Simulation summary

1. Y₃CuO [Cmcm], neutral Cu vacancy defect (VCu), 30-atom cell: BEEF-vdW D(E) averaged from about 0.4 eV below to about 0.4 eV above E_F 0.836 states/eV per atom